Formula, Case, Method, Remark, 0 K thermochemical threshold energy [eV]
gas-phase dissociative ionization e⁻ + Ir(NMe2)2 → Ir(NMe2)⁺ + NMe2 + 2 e⁻, -, CCSD(T)//ωB97X-D3(BJ), not checked against measurements; a ground state's spin is unsure; spin-contaminated, 10.80
gas-phase dissociative ionization e⁻ + Cr(CO)4(CNMe) → Cr(CO)4⁺ + CNMe + 2 e⁻, CNMe: methyl isocyanide, PBE0-D3(BJ)//ωB97X-D3(BJ), a ground state's spin is unsure, 8.86
the gas-phase dissociative electron attachment e⁻ + MoCp(NH2)2 → MoCp(NH2)⁻ + NH2, -, CCSD(T)//ωB97X-D3(BJ), not checked against measurements; a ground state's spin is unsure; spin-contaminated, 2.61
"gas-phase dissociative attachment (e + ScCl3(PH3) → Cl + ScCl2(PH3)⁻, anion made up of weakly associated fragments)", -, ωB97M-V//ωB97X-D3(BJ), not checked against measurements, 4.35
the gas-phase dissociative ionization e⁻ + ZrPh(OMe)3 → ZrPh(OMe)2⁺ (rearranged) + OCH3 + 2 e⁻, -, ωB97M-V//ωB97X-D3(BJ), not checked against measurements, 10.63
"EI channel yielding rearranged [N(Si(CH3)3)2]⁺ and neutral InCl2 from gas-phase InCl2(N(Si(CH3)3)2), with 2 electrons outgoing", hmds: bis(trimethylsilyl)amido, PBE0-D3(BJ)//ωB97X-D3(BJ), not checked against measurements, 8.80
LaCl2 + rearranged NiPr2⁺ + 2e⁻ channel in the electron ionization of gas-phase LaCl2(NiPr2), -, r²SCAN-D4//ωB97X-D3(BJ), not checked against measurements, 8.27
gas-phase dissociative electron attachment e⁻ + TePhCl → TeCl + Ph⁻, -, r²SCAN-D4//ωB97X-D3(BJ), not checked against measurements, 1.64